Calculated properties

PbCdSn2Se4 [C2/m]; r²SCAN; ρ_calc 6.715 g/cm³; average distance from each atom to its closest neighbor 2.879 Å; unit cell dimension a 13.95 Å; lattice parameter b 4.248 Å; cell parameter along the c axis 7.412 Å; cell angle beta (conventional cell) 100.5 deg